Computed values

Within PET-OMat-S (machine-learned potential), CuCoWNb (Pmm2) is found to have a lowest q = 0 optical phonon frequency ν_opt (minus sign if imaginary) of 26.66 1/cm.